DFT results

VRe<sub>3</sub>C<sub>2</sub>(20-21) surface [P6<sub>3</sub>/mmc] by DFT (PBEsol) → E<sub>surf</sub> 3.43 J/m²
K<sub>3</sub>SeF(1 2 0) surface [Pnma] by DFT (r2SCAN) → E<sub>surf</sub> 0.36 J/m²
W<sub>2</sub>Co<sub>3</sub>Si(11-21) surface [P6<sub>3</sub>/mmc] by DFT (r2SCAN) → E<sub>surf</sub> 3.01 J/m²
Os4HgSb12 [Im-3], (301) surface by DFT (r2SCAN) → E<sub>surf</sub> 0.76 J/m²